Simulation summary

1. CdHg2Te3 (space group Pmm2, no. 25), substitutional Se on the Te site (SeTe) (site 2 of 4), 1 in 12: PET-OMat-S+D3(BJ) (machine-learned potential) substitution energy -0.1 eV
2. SrMg2InGe (space group I4mm, no. 107), substitutional Pb on the Mg site (PbMg), 1 in 10: HSE06 substitution energy 0.9 eV
3. MgHg3Se2Te2 (space group Pmm2, no. 25), substitutional Sb on the Se site (SbSe) (next to 4 Hg), 1 in 8: r2SCAN substitution energy 1.2 eV
4. Si7C (space group Pm, no. 6), substitutional As on the Si site (AsSi) (site 2 of 7), 1 in 28: AM05 (remark: doubtful: it includes the strain energy of another functional's geometry) substitution energy 0.7 eV
5. Sc2S3 (space group Fddd), Au substituting for Sc (site 1 of 2), 1 in 16: AM05 (remark: doubtful: it includes the strain energy of another functional's geometry) substitution energy 6.0 eV
6. ZrSiO4 (space group I41/amd), C substituting for O, 1 in 24: MACE-MPA-0+D3(BJ) (machine-learned potential) substitution energy 7.9 eV
7. Pd3Ni4Ge4 (space group Imm2, no. 44), substitutional Si on the Ge site (SiGe) (9-fold site), 1 in 12: PET-OMAD-S (machine-learned potential) substitution energy -0.6 eV
8. Cu2CdGeSe3Te (space group Cm, no. 8), substitutional S on the Te site (STe), 1 in 4: r2SCAN substitution energy -0.6 eV
9. TiCu7Al5 (space group C2), Zn substituting for Al (next to 6 Cu), 1 in 10: LDA (remark: doubtful: it includes the strain energy of another functional's geometry) substitution energy 0.5 eV
10. hexagonal Y2O3 (space group P-3m1, no. 164), substitutional Ti on the Y site (TiY), 1 in 18: PET-OMat-S (machine-learned potential) substitution energy 1.9 eV
11. YMn6Sn6 (space group P6/mmm, no. 191), substitutional Ti on the Mn site (TiMn), 1 in 18: PBEsol (remark: doubtful) substitution energy -0.6 eV
12. AgHg2GaSe4 (space group I-42m, no. 121), substitutional Tl on the Hg site (TlHg), 1 in 8: PET-MAD-S 1.6 (machine-learned potential) substitution energy 0.1 eV
13. rock-salt InAs (space group Fm-3m), Au substituting for In, 1 in 27: r2SCAN (remark: doubtful) substitution energy 0.9 eV
14. AgCuHgGeSe4 (space group I-4, no. 82), substitutional Cd on the Hg site (CdHg), 1 in 4: HSE06 (remark: doubtful: it includes the strain energy of another functional's geometry) substitution energy -0.9 eV
15. BaPt4B4 (space group I4/m, no. 87), substitutional C on the B site (CB), 1 in 12: rev-vdW-DF2 (remark: doubtful: it includes the strain energy of another functional's geometry) substitution energy 2.3 eV
16. TaWGe (space group P31m), V substituting for Ta, 1 in 9: MACE-MPA-0 (machine-learned potential) substitution energy 0.4 eV
17. SnGe (space group R-3m), Al substituting for Sn (next to 4 Ge), 1 in 16: PET-MAD-S 1.6 (machine-learned potential) substitution energy -0.1 eV
18. ScGeO (space group P4/nmm), Cl substituting for O, 1 in 8: MACE-MPA-0 (machine-learned potential) substitution energy 4.5 eV
19. 6H-BaTiO3, substitutional Sc on the Ti site (ScTi) (site 1 of 2), 1 in 6: HSE06 (remark: doubtful: it includes the strain energy of another functional's geometry) substitution energy 1.8 eV
20. Hf4SnC2Se (space group P-6m2, no. 187), substitutional Cl on the Se site (ClSe), 1 in 4: PBEsol (remark: doubtful) substitution energy 0.6 eV
21. stannite Cu2CdSnTe4, substitutional Ga on the Cd site (GaCd), 1 in 4: PBEsol (remark: doubtful) substitution energy 0.4 eV
22. La2MoO5 (space group I4/m), Sb substituting for Mo, 1 in 4: PBEsol substitution energy 2.1 eV
23. VCoSi (space group P6_3mc, no. 186), substitutional W on the vanadium site (W_V), 1 in 12: PBEsol substitution energy 0.8 eV
24. HgZn2SSe2 (space group Pm, no. 6), substitutional Al on the Zn site (AlZn) (site 2 of 4), 1 in 8: PET-MAD-S 1.6 (machine-learned potential) substitution energy -0.2 eV
25. L12 Ni3Fe (space group Pm-3m, no. 221), substitutional Bi on the Ni site (BiNi), 1 in 24: r2SCAN (remark: doubtful: it includes the strain energy of another functional's geometry) substitution energy 2.7 eV
26. NbW7 (space group P4/mmm, no. 123), substitutional Hf on the Nb site (HfNb), 1 in 4: TM (remark: doubtful: it includes the strain energy of another functional's geometry) substitution energy 0.2 eV
27. 4Hb-TaSe2 (space group P63/mmc), Te substituting for Se (site 1 of 2), 1 in 24: rVV10 substitution energy 0.8 eV
28. Zr5SnSb2 (space group C2/c, no. 15), substitutional In on the Sn site (InSn), 1 in 4: PBEsol substitution energy 0.5 eV
29. CrPd6Zn (space group Pmmm), Au substituting for Zn, 1 in 4: PBEsol substitution energy 1.0 eV
30. Ni8AgCu3Sn4 (space group P4/mmm), As substituting for Sn (next to 4 Ag, 2 Cu and 8 Ni), 1 in 8: PET-OMat-S (machine-learned potential) substitution energy 0.3 eV
31. CuHg2BSe4 (space group I-4, no. 82), substitutional Ga on the B site (GaB), 1 in 5: r²SCAN+D4 substitution energy -1.4 eV
32. Cd7Se5Te2 (space group R3m, no. 160), substitutional Hg on the Cd site (HgCd) (site 7 of 7), 1 in 21: MACE-MPA-0 (machine-learned potential) substitution energy 0.8 eV